First-principles data

When the (100) surface of Na4LiI5 [Immm] (8.9 Å film) is calculated with DFT-r2SCAN, the electron affinity is 1.9 eV.

When a free-standing 2D crystal of HfSnS4 [#15] (thickness of 2 layers) is calculated with HSE06+D3, the electron affinity is 5.5 eV.

When a gamma-tellurium dioxide(1 0 0) slab (d_slab = 8.6 Å) is calculated with DFT-HSE06, the electron affinity is 3.7 eV.

We ran DFT-r2SCAN on the (001) surface of MgSi2O5 [Cmcm] (19.2 Å film) and found that its electron affinity is 3.4 eV.